Calculated properties

1. Si3Se4 (space group Pbam): DFT-PBEsol (remark: without LO-TO splitting) highest optical phonon frequency at Γ 381 cm^-1
2. Nb2Pt (space group I4/mcm): DFT-PBEsol cell volume per atom 17.3 Å3/atom